First-principles data

According to rev-vdW-DF2, PbGePAs (space group R3m) (remark: doubtful: the gap is so narrow that the bands may be inverted) has a directionally averaged hole effective mass (harmonic mean) of 0.394 m₀. According to DFT-LDA, Al4Se3S (space group P3m1) has a directionally averaged hole effective mass (harmonic mean) of 0.465 m₀. According to DFT (PBE), Tl3As5O9 (space group P31m) (remark: doubtful) has a directionally averaged hole effective mass (harmonic mean) of 2.230 m₀. At the revTPSS level, ZnHgCdSe3 (space group Imm2) shows a directionally averaged hole effective mass (harmonic mean) of 0.110 m₀.